Simulation summary

Crystal, Symmetry, System, Method, Remark, Result
rutile SnO2, P42/mnm, "Ir on Sn's site, charge +2, spin 1/2, about D2h symmetry, nucleus: Sn with 6 O at 2.04 to 2.24 Å, 3.77 Å from the atom with the most spin, mean of 4 alike", PBEsol on HSE06 geometries, the isotropic part lacks core polarization, Fermi contact term of the ¹¹⁹Sn hyperfine interaction -33.5 MHz; anisotropic ¹¹⁹Sn hyperfine coupling constant b (A∥ = a + 2b) -4.51 MHz
clean TiN(111) surface with titanium termination, -, "etch step NF3(g) → 3 F (each on 3 Ti) + N (on 3 Ti) (NF3 breaking its N-F bond), 0.93 nm² surface cell", r²SCAN+rVV10, its electronic state is in doubt; r2SCAN+rVV10's magnetism here may be an artefact, "zero-point contribution to the reaction energy, referenced to the separated reactants and taken to the product -0.03 eV"
H2 adsorbed on Si-terminated PtSi(011) (axes b < a < c) precovered with 5.1 H per nm², -, surface cell area 1.58 nm², r²SCAN+rVV10//rev-vdW-DF2, the same calculation in rev-vdW-DF2 missed its lab check on clean surfaces, "surface binding energy of the adsorbate, Eb (negative if bound) -0.06 eV"
monoclinic hafnium dioxide, P2_1/c, "niobium–calcium complex (Nb_Hf–Ca_Hf), charge -1, atom: Nb with 7 O at 1.87 to 2.28 Å, part of the defect", r²SCAN, -, ground-state q_Bader(Nb) 2.81 e